Computed values

With ωB97M-V/SMD//B3LYP-D4, we obtain for the cleavage of the Si–H bond in the SiGe cluster model Si(GeH₃)(OH)₂-H by aqueous F⁻ (3 extra explicit H2O, [etchant] = 1 M, associative pathway) (remark: this method missed its lab check) a Gibbs energy barrier at 25 °C (largest rise from the reactants or any minimum reached first) of 69.1 kJ/mol, a log10 of the Eyring rate per bond in s⁻¹ (25 °C, 1 mol/L of etchant) of 0.7 and a log10 of the second-order Eyring rate constant per bond in L mol⁻¹ s⁻¹ (25 °C, dilute limit) of 0.7.

Calculations on the Si–O bond-breaking reaction of the SiO₂ model cluster Si(OH)F₂-OSiH₃ with AcOH in water (with 3 extra explicit water molecules and 1 M etchant, via an associative route other than the lowest route identified) with ωB97M-V/SMD//B3LYP-D4 (remark: this method missed its lab check) yield a Gibbs energy barrier at 25 °C (largest rise from the reactants or any minimum reached first) of 74.0 kJ/mol.

Calculations on the aqueous cleavage of the Si-O bond of Si(OH)3-OCH3 (a cluster model of deposited SiO2) by acid hydrolysis with H3O⁺ (3 extra explicit H2O, [etchant] = 1 M, associative pathway) with r2SCAN-D4/SMD//B3LYP-D4 (remark: this method missed its lab check; probably too high, as the hydronium must stay beside the bond) yield a Gibbs energy barrier at 25 °C (largest rise from the reactants or any minimum reached first) of 60.6 kJ/mol and a log10 of the Eyring rate per bond in s⁻¹ (25 °C, 1 mol/L of etchant) of 2.2.

With PBE0-D3(BJ)/SMD//B3LYP-D4, we obtain for the aqueous cleavage of the Ge-Ge bond of GeH(OH)2-GeH3 (a cluster model of germanium) by F⁻ (3 further explicit waters, etchant at 1 mol/L, an alternative to the lowest path found, associative path) (remark: this method missed its lab check; ωB97M-V's barriers for Ge and SiGe are far above those from measured etch rates) a Gibbs energy barrier at 25 °C (largest rise from the reactants or any minimum reached first) of 118.4 kJ/mol.

Calculations on the aqueous cleavage of the B-O bond of B(OH)2-OSi(OH)3 (a cluster model of borosilicate glass) by water (helped by H2SO4) (3 further explicit waters, etchant at 1 mol/L, its parts already together, associative path) with ωB97M-V/SMD//B3LYP-D4 (remark: this method missed its lab check) yield a Gibbs energy barrier at 25 °C (largest rise from the reactants or any minimum reached first) of 57.8 kJ/mol and a log10 of the Eyring rate per bond in s⁻¹ (25 °C, 1 mol/L of preassociated etchant) of 2.7.

Calculations on H₃O⁺-mediated Si–N hydrolysis in the SiN_x cluster model Si(NH₂)₃-NHSiH₃ in aqueous acid (3 extra explicit H2O, [etchant] = 1 M, associative pathway) with DLPNO-CCSD(T)/CBS//B3LYP-D4 plus ωB97M-V/SMD solvation (remark: this method missed its lab check; probably overstates the barrier, as another protonated group would leave first; another path, with a much lower barrier, may be taken instead; ωB97M-V's Si-N barriers are far below those from measured etch rates) yield a Gibbs energy barrier at 25 °C (largest rise from the reactants or any minimum reached first) of 71.1 kJ/mol and a log10 of the Eyring rate per bond in s⁻¹ (25 °C, 1 mol/L of etchant) of 0.3.

Calculations on the aqueous oxidation of the Ge-Ge bond of Ge(GeH3)2F-GeH3 (a cluster model of germanium) by HO2⁻ (3 further explicit waters, etchant at 1 mol/L, multistep oxidation) with LC-ωPBE-D3(BJ)/SMD//B3LYP-D4 (remark: this method missed its lab check; ωB97M-V's barriers for Ge and SiGe are far above those from measured etch rates) yield a Gibbs energy barrier at 25 °C (largest rise from the reactants or any minimum reached first) of 108.2 kJ/mol and a log10 of the Eyring rate per bond in s⁻¹ (25 °C, 1 mol/L of etchant) of -6.2.

With r2SCAN-D4/SMD//B3LYP-D4, we obtain for the aqueous cleavage of the Ga-N bond of Ga(OH)2(H2O)-NH2 (a cluster model of GaN) by OH⁻ (3 further explicit waters, etchant at 1 mol/L, hydrolysis) (remark: this method missed its lab check; the metal has fewer neighbors than in many solids, so may react far more easily than its film; the metal may hold too few waters; ωB97M-V's barriers on metals are below measured ones) a Gibbs energy barrier at 25 °C (largest rise from the reactants or any minimum reached first) of 8.5 kJ/mol and a log10 of the Eyring rate per bond in s⁻¹ (25 °C, 1 mol/L of etchant) of 11.3.